{"formula": "ZnGeCl6", "case": "2D form", "xc": "PBE+SOC", "electron affinity [eV]": 4.76}
{"formula": "orthorhombic MnHfSi2", "sg": "Pmn21, No. 31", "xc": "PET-OMat-S (machine-learned potential)", "energy of formation [eV per atom]": -0.52}
{"formula": "trigonal MoWSe4", "sg": "P-3m1, No. 164", "xc": "vdW-DF", "remark": "doubtful: it includes the strain energy of another functional's geometry", "energy of formation [eV per atom]": -0.49}
{"formula": "wurtzite InN", "case": "+1% biaxial strain parallel to (0001)", "xc": "GFN1-xTB (tight binding)", "lowest optical phonon at the zone centre (negative if imaginary) [cm⁻¹]": 67.58}
{"formula": "Re2S3Te", "sg": "P3m1", "xc": "PBE+D3(BJ)", "net moment [μB per atom]": 0.07}
{"formula": "orthorhombic TiZrSr2O6", "sg": "Amm2, No. 38", "xc": "vdW-DF", "remark": "doubtful", "mean electron mass [electron masses]": 1.66}
{"formula": "monoclinic LuGaO3", "sg": "Cm, No. 8", "xc": "vdW-DF-cx", "remark": "doubtful: the cells may differ in a second way, such as a distortion that only some of them made, so their differences needn't come from the stated change", "volume [Å³ per atom]": 11.6}
{"formula": "BaPbSn2O6", "sg": "Pmm2", "case": "+2% biaxial strain in the (100) plane, other dimensions held", "xc": "SevenNet-0 (machine-learned potential)", "energy relative to the unstrained cell [meV/atom]": 10.18, "mean in-plane stress, positive in tension [GPa]": 5.241}